Computed values

Crystal; Case; Theory; Remark; Isotropic ¹⁷O hyperfine coupling a [MHz]; Axial ¹⁷O hyperfine coupling b (A∥ = a + 2b) [MHz]
ferroelectric orthorhombic HfO2; F–N complex (F_O–N_O), charge +1, spin 1/2, on the O site with 3 Hf at a mean 2.10 Å and the O site with 3 Hf at a mean 2.10 Å, about C1 symmetry, nucleus: O with 3 Hf at 2.03 to 2.15 Å, 2.81 Å from the atom with the most spin; r2SCAN on HSE06 geometries; "the electron may be partly the host's own; in a test radical the isotropic part was over 25% off the all-electron value"; -10.3; -4.22